Q: What does GGA-PBEsol give for Ca<sub>2</sub>LaNbO<sub>6</sub> (R3) (-2% equibiaxial strain in (0001))?
A: The low-frequency dielectric constant is 20.5.
When unstrained Ca2LaNbO6 (P21/c) is measured, the static permittivity is 23 (ceramic, at microwave frequency).

Task: estimate the GGA-PBEsol result for PbBiVO5 (P-1) (at 5 GPa).
Answer: low-frequency dielectric constant 34.5